DFT results

Q: What does r2SCAN give for Ti5Rh4Ir in No. 123?
A: The mean atoms-in-molecules (AIM) basin volume for Ti is 9.5 Å³, the mean atoms-in-molecules (AIM) basin volume for Rh is 19.8 Å³ and the mean atoms-in-molecules (AIM) basin volume for Ir is 21.0 Å³.

Task: estimate the r2SCAN+rVV10 result for La2CoZnSb in P4/mmm.
Answer: volume-normalised absorption cross-section of a small spherical particle in water over 400–700 nm 12 μm²/μm³ and volume-normalised absorption cross-section of a small spherical particle in water over 700–1350 nm 5.3 μm²/μm³

Q: What does r2SCAN give for PtCu2Zn in No. 59?
A: The plasma energy is 6.36 eV, the RMS Fermi velocity is 8.01 ×10⁵ m/s, the ρ·λ is 10.1 ×10⁻¹⁶ Ω m², the lowest Drude plasma frequency is 6.15 eV, the largest intraband plasma frequency is 6.57 eV and the ρ_0λ along the best axis is 9.71 ×10⁻¹⁶ Ω m².

Q: What does r2SCAN+U+rVV10 give for KFeBr3 in No. 62?
A: The K/μ is 1.84, the longitudinal elastic wave velocity (v_l) is 3.27 km/s, the v_t is 1.83 km/s, the average speed of sound is 2.04 km/s, the characteristic Debye temperature Θ is 202 K and the lower limit of lattice thermal conductivity is 0.43 W/(m·K).

Task: estimate the r2SCAN result for Pd2MnIn in No. 225.
Answer: G 33.0 GPa, Young's modulus (Y) 91.7 GPa, transverse contraction ratio 0.39, density 9.80 g cm⁻³, bulk modulus 137 GPa and universal anisotropy 8.1

Q: What does r2SCAN give for YBi2O4Cl in No. 123?
A: The K/μ is 1.90, the longitudinal elastic wave velocity (v_l) is 4.19 km/s, the v_t is 2.33 km/s, the average speed of sound is 2.59 km/s, the characteristic Debye temperature Θ is 302 K and the lower limit of lattice thermal conductivity is 0.75 W/(m·K).

Task: estimate the r2SCAN result for V5Cr4Fe in No. 123.
Answer: Fe local moment 2.22 Bohr magnetons

Q: What does r2SCAN give for Ba5InGa2 in No. 140?
A: The first-neighbor distance r(Ga–Ga) is 2.48 Å, the shortest Ba–Ga bond length is 3.57 Å and the shortest Ba–In bond length is 3.76 Å.

Task: estimate the r2SCAN+U result for Li8Mn2Pa2O11 in No. 1.
Answer: formation energy from the elements -2.6 eV atom⁻¹

Task: estimate the r2SCAN result for TbAuIn in No. 189.
Answer: formation energy from the elements -0.9 eV atom⁻¹

Task: estimate the r2SCAN+rVV10 result for KTlTeSe4 in No. 8.
Answer: principal EFG component V_zz at the Te site -101 ×10²¹ V/m² and quadrupole asymmetry parameter for tellurium 0.02

Task: estimate the r2SCAN result for CrRh4 in No. 139.
Answer: CIELAB lightness 89, a* coordinate in CIELAB color space 0.00, b* (CIELAB color) 4 and chroma C* 4

Task: estimate the r2SCAN result for MgPtIn4 in No. 63.
Answer: plasma energy 4.83 eV, RMS Fermi velocity 8.58 ×10⁵ m/s, ρ·λ 19.2 ×10⁻¹⁶ Ω m², lowest Drude plasma frequency 3.93 eV, largest intraband plasma frequency 5.75 eV and ρ_0λ along the best axis 14.5 ×10⁻¹⁶ Ω m²

Task: estimate the r2SCAN result for VRhIr in No. 63.
Answer: plasma energy 4.71 eV, RMS Fermi velocity 4.06 ×10⁵ m/s, ρ·λ 9.78 ×10⁻¹⁶ Ω m², lowest Drude plasma frequency 4.22 eV, largest intraband plasma frequency 5.50 eV and ρ_0λ along the best axis 7.11 ×10⁻¹⁶ Ω m²

Task: estimate the r2SCAN result for NbRh4Zn3 in P4/mmm.
Answer: imaginary dielectric function ε_2 (interband only) at 0.5 eV 34, imaginary dielectric function ε_2 (interband only) at 0.75 eV 31, imaginary dielectric function ε_2 (interband only) at 1 eV 26, imaginary dielectric function ε_2 (interband only) at 1.25 eV 27, imaginary dielectric function ε_2 (interband only) at 1.5 eV 26 and imaginary dielectric function ε_2 (interband only) at 2 eV 24

Q: What does r2SCAN give for TaNb2W2Mo4 in No. 12?
A: The imaginary dielectric function ε_2 (interband only) at 3 eV is 21 and the imaginary dielectric function ε_2 (interband only) at 5 eV is 22.

Task: estimate the r2SCAN+rVV10 result for CaCdSnCl6 in No. 163.
Answer: formation energy from the elements -1.8 eV atom⁻¹

Q: What does r2SCAN give for Sr2YbOsO6 in No. 14?
A: The shortest Os–O bond length is 1.96 Å, the shortest Yb–O bond length is 2.19 Å and the shortest Sr–O bond length is 2.53 Å.

Q: What does r2SCAN+U give for BaYCrO4 in No. 62?
A: The electron effective mass m* is 5.20 m_e.

Task: estimate the r2SCAN shifted to the HSE06 gap result for Dy(HCO2)3 (dysprosium formate) in No. 160 (remark: 4f levels left out).
Answer: threshold energy for direct absorption of 1 per micrometer 6.11 eV, calculated onset–gap separation (E_onset − E_gap) 0.24 eV, threshold energy for direct absorption of 10 per micrometer 7.00 eV, optical absorption coefficient for vertical transitions at a wavelength of 589 nm 0.00 per μm and ideal solar cell efficiency η (thickness L = 0.5 μm, direct absorption) 0.0 %

Task: estimate the r2SCAN result for the 193Ir Mössbauer spectrum of Ca4IrSn8 in Pmm2.
Answer: Ir isomer shift δ (vs. Ir metal) -0.24 mm/s

Q: What does r2SCAN+U give for MoF3 (molybdenum trifluoride) in No. 221?
A: The K/μ is 2.74, the longitudinal elastic wave velocity (v_l) is 6.44 km/s, the v_t is 3.19 km/s, the average speed of sound is 3.58 km/s, the characteristic Debye temperature Θ is 412 K and the lower limit of lattice thermal conductivity is 1.1 W/(m·K).

Q: What does r2SCAN give for CaZn6Ga6 in No. 71?
A: The CIELAB lightness is 91, the a* coordinate in CIELAB color space is 1, the b* (CIELAB color) is -1 and the chroma C* is 1.

Q: What does r2SCAN give for YScIrCu in No. 216?
A: The average Bader charge of Y is 1.61 e, the average Bader charge of Sc is 1.56 e, the average Bader charge of Ir is -2.30 e and the average Bader charge of Cu is -0.88 e.

Q: What does r2SCAN give for PtCuAgIn in No. 216?
A: The spectral reflectance R(λ) at 450 nm is 44 %, the spectral reflectance R(λ) at 550 nm is 62 %, the spectral reflectance R(λ) at 633 nm is 73 % and the spectral reflectance R(λ) at 650 nm is 78 %.

Q: What does r2SCAN give for SrCuP2 in Fmm2?
A: The λ_dip (reflectance) is 460 nm and the R_min at the reflectivity dip is 30 %.

Q: What does r2SCAN give for Ti4Nb4Rh in No. 139?
A: The principal EFG component V_zz at the Ti site is 0.62 ×10²¹ V/m², the quadrupole asymmetry parameter for titanium is 0.33, the magnitude of the Ti quadrupole coupling constant is 3.71 MHz, the highest-frequency Ti NQR line is 0.786 MHz, the principal EFG component V_zz at the Nb site is -2.21 ×10²¹ V/m² and the quadrupole asymmetry parameter for niobium is 0.23.

Q: What does r2SCAN give for CaMg6Si2 in No. 123?
A: The principal EFG component V_zz at the Ca site is 0.19 ×10²¹ V/m², the quadrupole asymmetry parameter for calcium is 0.00, the magnitude of the Ca quadrupole coupling constant is 0.183 MHz, the highest-frequency Ca NQR line is 0.039 MHz, the principal EFG component V_zz at the Si site is 1.83 ×10²¹ V/m² and the quadrupole asymmetry parameter for silicon is 0.00.

Q: What does r2SCAN+rVV10 shifted to the HSE06 gap give for VAtO5 in No. 9?
A: The calculated onset–gap separation (E_onset − E_gap) is 0.03 eV, the threshold energy for direct absorption of 10 per micrometer is 2.86 eV, the optical absorption coefficient for vertical transitions at a wavelength of 589 nm is 0.00 per μm and the ideal solar cell efficiency η (thickness L = 0.5 μm, direct absorption) is 8.5 %.

Q: What does r2SCAN give for Hf4MoPd in No. 123?
A: The mean atoms-in-molecules (AIM) basin volume for Hf is 17.7 Å³, the mean atoms-in-molecules (AIM) basin volume for Mo is 22.0 Å³ and the mean atoms-in-molecules (AIM) basin volume for Pd is 22.8 Å³.

Task: estimate the r2SCAN result for Y4Fe3Ga16 in No. 123.
Answer: mean atoms-in-molecules (AIM) basin volume for Y 15.2 Å³, mean atoms-in-molecules (AIM) basin volume for Fe 14.0 Å³ and mean atoms-in-molecules (AIM) basin volume for Ga 18.8 Å³

Task: estimate the r2SCAN result for CaAg(SO4)2 in No. 2.
Answer: silver 4d occupation number per atom 9.4, occupied Ag 4d band center relative to the valence band maximum -2.72 eV, sulfur 3p occupation number per atom 1.2, occupied S 3p band center relative to the valence band maximum -6.52 eV, oxygen 2p occupation number per atom 4.9 and occupied O 2p band center relative to the valence band maximum -3.33 eV